DFT results

Crystal	Symmetry	System	Functional	Remark	Effective mass of electrons [m₀]
BaSrIn2I6	R3	-	r2SCAN	doubtful	1.08
Cd2MgZn5Te8	No. 8	-	HSE06	-	0.12
CaGa2SiN4	No. 121	-	r²SCAN+rVV10	-	0.24
PbBiSbO6	No. 149	-	SCAN	-	0.45
CaTl2Br4	No. 12	-	PBEsol	-	0.51
BaSr3SeTe3	No. 38	-	r2SCAN	doubtful	0.38
Ca2MoO5	No. 5	-	PBEsol	-	3.07
TiSi2C3	No. 44	-	HSE06	-	0.36
Sn3GeSe4S4	P1	-	TM	-	0.28
Ti2Pt2AlSb	No. 122	-	revTPSS	doubtful	0.60
Sb6S4Te5	No. 8	atomically thin sheet, 2 layers	r²SCAN+rVV10+SOC	-	0.20
BaSiSe3	No. 12	-	r²SCAN+SOC	-	0.73